Computed values

We ran transition-state theory on r2SCAN-D4//PBE0-D3(BJ) on the gas-phase reaction Sr(NEt2)2 → SrH(NEt2) + EtN=CHMe (remark: not checked against measurements; the saddle lies below the separated products) and found that its log10 of the high-pressure rate constant in s⁻¹ (200 °C) is 2.4.
When the gas-phase reaction ZrCl3(OtBu) → ZrCl3(OH) + Me2C=CH2 is calculated with transition-state theory on ωB97M-V//PBE0-D3(BJ) (remark: not checked against measurements), the log10 of the high-pressure rate constant in s⁻¹ (400 °C) is -0.9.